Computed values

CeTmRu [Pnma]
functional: r²SCAN
energy of formation: -0.5 eV/atom

trigonal Hg2 Tl7 [P-3m1]
functional: r2SCAN+rVV10
energy of formation: 0.0 eV/atom